{"compound": "bismuth platinum selenide BiPtSe", "space_group": "P213, #198", "system": "(100) face", "method": "RPBE", "H adsorption energy (RPBE) [eV]": -0.27}